{"formula": "amorphous Nb2O5", "case": "reaction Nb-O + HBr → Nb-Br + H-O of one molecule with one Nb-O bond, at one 2.15 Å bond picked for a low product, with the attacked Nb bonded to 6 O, and the leaving O to 3 Nb at angles of 100° and 103° to the bond, before the molecule comes", "xc": "r²SCAN+rVV10", "remark": "a learned potential made the glass", "QTAIM charge of the attacked Nb center [e]": 2.82, "Bader effective charge of the departing O atom [e]": -1.20}